Within LDA on r²SCAN+rVV10 geometries, a free-standing HfO2 slab (parent phase: polar orthorhombic Pca21, orientation: (001), cation layers: 6) (polar axis: c, positive face: 1 × (O → N) per cell, negative face: 1 × (O → F) per cell, cell area: 26 Å²) (remark: not checked against measurements) is found to have a surface energy σ (mean of both faces, relative to the crystal and free HF and NH3 and H2O at 0 K) of 2.47 J m⁻², an energy relative to the bulk monoclinic (P21/c) phase and free HF and NH3 and H2O at 0 K of 721.2 meV per cation, a bulk energy of the parent phase with respect to monoclinic P21/c bulk of 48.6 meV per cation and a vacuum-level shift on going from the negatively to the positively polarised face of -0.36 eV.